## zinc-blende GaAs (F-43m), B on Ga's site next to a vacancy of Ga, charge 0, spin 3/2, about Cs symmetry, nucleus: As with 3 Ga at 2.46 Å, 3.89 Å from the atom with the most spin, mean of 2 alike
HSE06 hybrid DFT results
remark: the ground state is unsure; the isotropic part lacks core polarization; in a test radical the isotropic part was over 25% off the all-electron value
isotropic hyperfine coupling to arsenic-75: 158 MHz
⁷⁵As anisotropic HFCC (A∥ − A_iso)/2: 38.0 MHz